Computed values

- CHF3 adsorbed on bare W(110), coverage 0.88 per nm², intact: r²SCAN+rVV10 substrate deformation energy E<sub>def</sub>,sub 0.01 eV, adsorbate strain energy (distortion/interaction analysis) 0.01 eV, interaction energy of adsorbate and substrate frozen in their adsorbed geometries -0.28 eV, non-local dispersion part of the adsorption energy -0.20 eV, ΔZPE of adsorption 0.01 eV, highest harmonic wavenumber of the adsorbate 3094 cm-1
- TiF<sub>4</sub> adsorbed on hydroxylated m-HfO<sub>2</sub>(-111), 2.3 terminal + 2.3 bridging OH nm⁻², molecular adsorption, coverage 0.76 nm⁻²: r²SCAN+rVV10 (remark: distant slab atoms move, so it may depend on the cell's size) substrate deformation energy E<sub>def</sub>,sub 1.55 eV, adsorbate strain energy (distortion/interaction analysis) 2.07 eV, interaction energy of adsorbate and substrate frozen in their adsorbed geometries -6.64 eV, non-local dispersion part of the adsorption energy -0.38 eV, ΔZPE of adsorption 0.05 eV, highest harmonic wavenumber of the adsorbate 707 cm-1
- CH<sub>3</sub> on clean C54-TiSi<sub>2</sub>(001), molecular adsorption, coverage 0.64 nm⁻²: r²SCAN+rVV10 (remark: the thin slab distorts; the surface is metastable, as it has a lower form) substrate deformation energy E<sub>def</sub>,sub 0.19 eV, adsorbate strain energy (distortion/interaction analysis) 0.50 eV, interaction energy of adsorbate and substrate frozen in their adsorbed geometries -2.89 eV, non-local dispersion part of the adsorption energy -0.14 eV, ΔZPE of adsorption 0.15 eV, highest harmonic wavenumber of the adsorbate 3083 cm-1
- Ga(NMe2)3 adsorbed on bare Cu(111), molecular adsorption, coverage 0.67 nm⁻²: r²SCAN+rVV10 substrate deformation energy E<sub>def</sub>,sub 0.24 eV, adsorbate strain energy (distortion/interaction analysis) 1.57 eV, interaction energy of adsorbate and substrate frozen in their adsorbed geometries -4.08 eV, non-local dispersion part of the adsorption energy -0.95 eV
- CO adsorption on Si(100)-2×1 with a single Cl on each atom of every dimer, molecular adsorption, coverage 0.85 nm⁻²: r²SCAN+rVV10 substrate deformation energy E<sub>def</sub>,sub 0.00 eV, adsorbate strain energy (distortion/interaction analysis) 0.00 eV, interaction energy of adsorbate and substrate frozen in their adsorbed geometries -0.10 eV, non-local dispersion part of the adsorption energy -0.07 eV, ΔZPE of adsorption 0.01 eV, highest harmonic wavenumber of the adsorbate 2190 cm-1
- H<sub>2</sub>Se on hydroxylated α-cristobalite SiO<sub>2</sub>(101) with 4.9 Q3 silanols per nm², molecular adsorption, coverage 0.61 nm⁻²: r²SCAN+rVV10 substrate deformation energy E<sub>def</sub>,sub 0.07 eV, adsorbate strain energy (distortion/interaction analysis) 0.00 eV, interaction energy of adsorbate and substrate frozen in their adsorbed geometries -0.47 eV, non-local dispersion part of the adsorption energy -0.13 eV, ΔZPE of adsorption 0.05 eV, highest harmonic wavenumber of the adsorbate 2410 cm-1
- BuNH2 adsorbed on Ru(0001), with a full layer of H in fcc hollows, molecular adsorption, coverage 0.99 nm⁻²: r²SCAN+rVV10 substrate deformation energy E<sub>def</sub>,sub 0.25 eV, adsorbate strain energy (distortion/interaction analysis) 0.08 eV, interaction energy of adsorbate and substrate frozen in their adsorbed geometries -1.10 eV, non-local dispersion part of the adsorption energy -0.50 eV
- atomic O adsorbed on hydroxylated α-Al2O3(1-102), with 4.1 terminal OH and 4.1 bridging OH per nm², at an adsorbate coverage of 0.82 per square nanometre: r²SCAN+rVV10 (remark: a bond of the surface opens) substrate deformation energy E<sub>def</sub>,sub 1.65 eV, interaction energy of adsorbate and substrate frozen in their adsorbed geometries -4.17 eV, non-local dispersion part of the adsorption energy -0.12 eV, ΔZPE of adsorption 0.09 eV, highest harmonic wavenumber of the adsorbate 906 cm-1
- NO on θ = 0.25 ML O (fcc hollows, 2×2) on Ir(111), molecular adsorption, coverage 0.98 nm⁻²: r²SCAN+rVV10 substrate deformation energy E<sub>def</sub>,sub 0.39 eV, adsorbate strain energy (distortion/interaction analysis) 0.00 eV, interaction energy of adsorbate and substrate frozen in their adsorbed geometries -2.64 eV, non-local dispersion part of the adsorption energy -0.18 eV, ΔZPE of adsorption 0.09 eV, highest harmonic wavenumber of the adsorbate 1909 cm-1
- benzene adsorbed on bare Mo(110), coverage 0.89 per nm², intact: r²SCAN+rVV10 substrate deformation energy E<sub>def</sub>,sub 0.24 eV, adsorbate strain energy (distortion/interaction analysis) 1.45 eV, interaction energy of adsorbate and substrate frozen in their adsorbed geometries -4.49 eV, non-local dispersion part of the adsorption energy -0.65 eV
- SiH2Cl2 adsorbed on hydroxylated monoclinic ZrO2(-111), with 4.5 bridging OH per nm², coverage 0.75 per nm², intact: r²SCAN+rVV10 (remark: at best metastable, as a reacted form is lower in r2SCAN+rVV10; a bond of the surface opens) substrate deformation energy E<sub>def</sub>,sub 1.29 eV, adsorbate strain energy (distortion/interaction analysis) 2.53 eV, interaction energy of adsorbate and substrate frozen in their adsorbed geometries -5.67 eV, non-local dispersion part of the adsorption energy -0.39 eV, ΔZPE of adsorption 0.06 eV, highest harmonic wavenumber of the adsorbate 1977 cm-1
- CoCp2 adsorbed on β-Si3N4(0001) with 6.0 OH and 6.0 NH per nm², molecular adsorption, coverage 0.67 nm⁻²: r²SCAN+rVV10 (remark: the surface is metastable, as it has a lower form) substrate deformation energy E<sub>def</sub>,sub 0.15 eV, adsorbate strain energy (distortion/interaction analysis) 0.01 eV, interaction energy of adsorbate and substrate frozen in their adsorbed geometries -0.75 eV, non-local dispersion part of the adsorption energy -0.32 eV
- SiMe3F adsorbed on TiN(111), with a full layer of NH in the places of the next N, molecular adsorption, coverage 1.08 nm⁻²: r²SCAN+rVV10 (remark: an idealized termination) substrate deformation energy E<sub>def</sub>,sub 0.02 eV, adsorbate strain energy (distortion/interaction analysis) 0.00 eV, interaction energy of adsorbate and substrate frozen in their adsorbed geometries -0.46 eV, non-local dispersion part of the adsorption energy -0.33 eV
- ethanoic acid adsorbed on the clean (110) face of GaAs, molecular adsorption, coverage 0.74 nm⁻²: r²SCAN+rVV10 substrate deformation energy E<sub>def</sub>,sub 0.14 eV, adsorbate strain energy (distortion/interaction analysis) 0.12 eV, interaction energy of adsorbate and substrate frozen in their adsorbed geometries -1.36 eV, non-local dispersion part of the adsorption energy -0.24 eV
- CHF<sub>3</sub> on bare CoSi<sub>2</sub>(111) terminated by a Si-Co-Si trilayer, molecular adsorption, coverage 0.91 nm⁻²: r²SCAN+rVV10 substrate deformation energy E<sub>def</sub>,sub 0.00 eV, adsorbate strain energy (distortion/interaction analysis) 0.00 eV, interaction energy of adsorbate and substrate frozen in their adsorbed geometries -0.19 eV, non-local dispersion part of the adsorption energy -0.13 eV, ΔZPE of adsorption 0.01 eV, highest harmonic wavenumber of the adsorbate 3094 cm-1
- HfCl<sub>4</sub> adsorbate on a clean GaP(110) substrate, molecular adsorption, coverage 0.80 nm⁻²: r²SCAN+rVV10 substrate deformation energy E<sub>def</sub>,sub 0.41 eV, adsorbate strain energy (distortion/interaction analysis) 1.32 eV, interaction energy of adsorbate and substrate frozen in their adsorbed geometries -3.20 eV, non-local dispersion part of the adsorption energy -0.46 eV, ΔZPE of adsorption 0.01 eV, highest harmonic wavenumber of the adsorbate 379 cm-1